First-principles data

## Ag₂AlInS₂Te₂ (C2)
PET-MAD-S 1.6 (machine-learned potential) results
shear modulus (Hill average): 9.68 GPa
Young's modulus (Hill average): 27.18 GPa
Poisson's ratio (Hill average): 0.404
longitudinal speed of sound in a polycrystal: 3.405 km/s
transverse speed of sound in a polycrystal: 1.369 km/s
elastic Debye temperature: 153.5 K

## TiSHI (R3m)
rVV10 results
lowest optical phonon at the zone centre (negative if imaginary): 121.2 cm⁻¹
onset of strong absorption (10 per μm): 1.289 eV
reflectance at 589 nm: 43.48 %
refractive index at 589 nm: 4.540
extinction coefficient at 589 nm: 1.199
refractive index at 193 nm: 1.330

## La₂TaPt₄Si₃ (P4̄m2)
optB88-vdW results
volume: 19.3 Å³ per atom

## InCuFe₂S₄ (I4̄2m), lattice fixed to that of InCuFe₂Se₄
PBEsol results
net moment: 0.00 μB per atom